DFT results

[r²SCAN+rVV10] AgMg2GaSe4 (I-42m): volume = 25 Å³ per atom
[r²SCAN] cubic Cs₂NaTlF₆ (Fm-3m): formation energy = -2.7 eV per atom
[r²SCAN] L12 MnPt₃ (Pm-3m): largest atomic moment = 4.06 μB, magnetisation = 0.89 T, size of the spin polarisation at Fermi level = 22 %, lead of parallel spins over the best other order = 29 meV per magnetic atom [expt.: ordered moment 3.6 μB (for Mn), saturation magnetisation 0.5 T (AuCu3 type, 293 K)]
[the RPA on the spins' coupling (on r²SCAN+U's orbitals)] Sr2CoRuO6 (C2/m): lead of parallel spins by the RPA = -55 meV per magnetic atom, coupling across one anion by the RPA = -27.7 meV
[r²SCAN+rVV10] triclinic ordered AgI₁.₅Br₀.₅ (P-1): volume = 31 Å³ per atom
[OFR2] tetragonal ZrAl₂Ge (I4/mmm): density = 5.27 g/cm³, states at Fermi level = 0.42 per eV per atom
[HSE] Cs2CuMnCl6 (C2/m): calculated least direct gap = 1.92 eV
[AFQMC on the volume (against r²SCAN+rVV10)] trigonal BaCa₂Sb₂ (P-3m1): correction by AFQMC to the volume = -0.3 %